Compound & Symmetry & Case & Method & Result \\
\hline
CsCl-type KH & Pm-3m & +2.4% biaxial strain in the (001) plane & DFT-r2SCAN & elastic strain energy 3.563 meV/atom; average in-plane stress (tensile positive) 1.183 GPa \\
trigonal SnGe₄Pb & P3m1 & - & DFT-r2SCAN & formation energy from the elements 0.14 eV atom⁻¹ \\